First-principles data

crystal & space group & system & method & remark & result \\
\hline
Au7Ag2 & P-31m & cadmium-on-gold substitution (Cd_Au) (next to 6 Ag and 6 Au), 1 out of 21 & r²SCAN & doubtful & mean density of states in a window of roughly ±0.4 eV centred on EF 0.280 states/eV per atom \\
Ir2Si & Pnma & zinc-on-silicon substitution (Zn_Si), 1 out of 8 & HSE06 & - & mean density of states in a window of roughly ±0.4 eV centred on EF 0.292 states/eV per atom \\
Nb4CoP & P4/mcc & Te substituting for P, 1 in 4 & AM05 & - & mean density of states in a window of roughly ±0.4 eV centred on EF 0.864 states/eV per atom \\
Rh3Cu4 & I4/mmm & - & r²SCAN+SOC & - & mean density of states in a window of roughly ±0.4 eV centred on EF 0.942 states/eV per atom \\
Cu2ZrTe3 & C2/m & - & vdW-DF-C09 & - & mean density of states in a window of roughly ±0.4 eV centred on EF 0.125 states/eV per atom \\
Zr8CN7 & P4/mmm & neutral nitrogen-site vacancy (V_N) (site 4 of 4), supercell size: 32 atoms & HISS & - & mean density of states in a window of roughly ±0.4 eV centred on EF 0.264 states/eV per atom \\
Ti2MnPt2PdAl2 & P-4m2 & - & PBEsol & - & mean density of states in a window of roughly ±0.4 eV centred on EF 0.545 states/eV per atom \\
Ir2Cu3Al3 & P3m1 & neutral iridium-site vacancy (V_Ir) (next to 4 Al and 7 Cu), supercell size: 32 atoms & vdW-DF & - & mean density of states in a window of roughly ±0.4 eV centred on EF 0.381 states/eV per atom \\
Ta3Ni & Pm-3n & neutral nitrogen in an interstitial position (N_i), supercell size: 32 atoms & LDA & - & mean density of states in a window of roughly ±0.4 eV centred on EF 0.906 states/eV per atom \\
Sc5Ge2Te2 & Cmce & - & r²SCAN & - & mean density of states in a window of roughly ±0.4 eV centred on EF 0.788 states/eV per atom \\
ZrBi & P213 & neutral native zirconium interstitial (Zr_i), supercell size: 32 atoms & LDA & - & mean density of states in a window of roughly ±0.4 eV centred on EF 0.570 states/eV per atom \\
Mn2Au10AlIn & I4/mmm & - & PBEsol & - & mean density of states in a window of roughly ±0.4 eV centred on EF 0.453 states/eV per atom; spin polarisation near the Fermi level -31.54 %; largest on-site spin moment 4.039 μB; element-resolved orbital moment for the most magnetic element -0.019 μB \\
hexagonal zirconium monoxide & - & platinum-on-zirconium substitution (Pt_Zr) (3-fold site), doped with 5.56% platinum & PBEsol & - & mean density of states in a window of roughly ±0.4 eV centred on EF 0.207 states/eV per atom \\
ZrWMo2S8 & P-6m2 & arsenic-on-sulfur substitution (As_S) (site 1 of 4), 1 out of 24 & rVV10 & doubtful: the cells may differ in a second way, such as a distortion that only some of them made, so their differences needn't come from the stated change & mean density of states in a window of roughly ±0.4 eV centred on EF 0.232 states/eV per atom \\
Ca2PtAl3 & R-3m & - & rev-vdW-DF2 & - & mean density of states in a window of roughly ±0.4 eV centred on EF 0.461 states/eV per atom \\
Ca2Pt3NiGe4 & P-4m2 & neutral Ge vacancy (site 2 of 3), 30-atom cell & r²SCAN+rVV10 & - & mean density of states in a window of roughly ±0.4 eV centred on EF 0.521 states/eV per atom \\
Pt4AlGa & Pmc21 & - & WC & - & mean density of states in a window of roughly ±0.4 eV centred on EF 0.402 states/eV per atom \\
Sr2AgGa & P21/m & Ba substituting for Sr (next to 4 Ag and 3 Ga), 1 in 16 & HSE06 & - & mean density of states in a window of roughly ±0.4 eV centred on EF 0.564 states/eV per atom \\
Mg9AgIn2 & P4/mmm & - & AM05 & - & mean density of states in a window of roughly ±0.4 eV centred on EF 0.414 states/eV per atom \\
BaAu2Ga2 & P4/nmm & indium-on-gallium substitution (In_Ga) (4-fold site), 1 out of 16 & r²SCAN+SOC & - & mean density of states in a window of roughly ±0.4 eV centred on EF 0.501 states/eV per atom \\
Zr5Ti3N4 & Pmm2 & neutral nitrogen-site vacancy (V_N) (site 3 of 4), supercell size: 36 atoms & HSE06 & - & mean density of states in a window of roughly ±0.4 eV centred on EF 0.431 states/eV per atom \\
Ta4V2C3 & P3m1 & neutral vanadium-site vacancy (v_V) (site 1 of 2), supercell size: 36 atoms & r²SCAN+SOC & - & mean density of states in a window of roughly ±0.4 eV centred on EF 0.408 states/eV per atom \\
Hf3Pd5 & P4/mmm & - & r²SCAN & - & mean density of states in a window of roughly ±0.4 eV centred on EF 0.498 states/eV per atom \\
δ-Al3Ni2 & - & - & r²SCAN & - & mean density of states in a window of roughly ±0.4 eV centred on EF 0.257 states/eV per atom \\